Task: estimate the PET-OMAD-S (machine-learned potential) result for GaCdBa (space group P6$_{3}$/mmc, hexagonal).
Answer: bulk modulus 28 GPa

Task: estimate the r2SCAN result for Z-phase CrTaN (-0.75% (001) biaxial strain).
Answer: lowest optical phonon at the zone centre (negative if imaginary) 112.4 cm⁻¹